Simulation summary

* an O vacancy near the interface of Al2O3 on In-terminated InP(001), 2.5 Å into the amorphous Al2O3 from interface 1, the upper cation-terminated (001) face of InP against Al2O3, at a site bonded to 3 Al: TASK (remark: one site in one model; shallow levels aren't counted; includes a wider rearrangement of the stack; a lower structure may be missing) stable charge across the gap of InP 2 e
* H_i near the HfO$_2$/InP(001) interface with In termination, 1.3 Å into the InP from interface 2, the lower cation-terminated (001) face of InP against HfO2, bonded to 1 O at charge +1, bonded to 1 Hf + 1 In at charge -1: TASK (remark: one site in one model; shallow levels aren't counted; its depth differs with its charge) stable charge across the gap of InP 1 e